low-density a-InGaZnO4 (ρ = 4.75 g/cm³), O atom (bonded to 1 In, 1 Ga and 1 Zn at 1.82 to 2.11 Å), defect-free, quenched sample 2
functional: LAK on r²SCAN geometries
remark: such values missed their lab check; a learned potential made the glass
electric quadrupole coupling constant C_Q of the O-17 nucleus: 5.11 MHz